Calculated properties

Calculations on BaCCl (space group C2/m) with DFT (r2SCAN) yield a crystal density of 3.68 g/cm3, an energy relative to the most stable decomposition products of 57 meV atom⁻¹ and a cohesive energy E_c of 5.16 eV atom⁻¹.
With DFT (r2SCAN), we obtain for NdCuO₂ (space group P6₃/mmc) a crystal density of 5.78 g/cm3 and an energy relative to the most stable decomposition products of 37 meV atom⁻¹.